Simulation summary

According to harmonic transition-state theory on rev-vdW-DF2, the reaction Ru(C2H5)Cp(CO)2* → Ru(C2H4)Cp(CO)2* + H* on Ru(10-15) precovered with 8.9 O per nm² (1.69 nm² cell) (remark: this method missed its lab check on clean surfaces' barriers; the layer has a lower arrangement that the search missed; the layer rearranges into a higher form than its reference, and a lower one may exist; the search may have missed a lower arrangement of the layer; may be too fast, as any rise to the separated fragments isn't counted; further bonds break past the saddle) has a log₁₀ of the reaction probability per gas-surface collision at 300 °C, without blocking by the layer of -1.4.